First-principles data

1. AlBN₂ [Cm], +1% biaxial strain in the (100) plane: MN15 calculated Eg 5.65 eV
2. Na2AcLuSe4 [P2/m]: mTASK calculated Eg 3.69 eV
3. WIr [Cmmm]: MS0 calculated Eg 0.00 eV
4. AgYTe₂ [P-42₁m]: HSE06 calculated Eg 1.49 eV
5. Al₃GaPN₃ [Pm]: HSE06 (remark: doubtful) calculated Eg 0.35 eV
6. BiLuRa₂O₆ [C2/m], on the lattice of Ra2LaBiO6: v2-sregTM calculated Eg 1.15 eV
7. MgPd₂Sc₃ [P4/mmm], on the lattice of Sc3Pd2Zn: r2SCAN+rVV10 calculated Eg 0.00 eV
8. Sc₂RbCl₇ [Cmmm], +3% biaxial strain in the (001) plane, other dimensions held: GW (G₀W₀@HSE06) calculated Eg 5.50 eV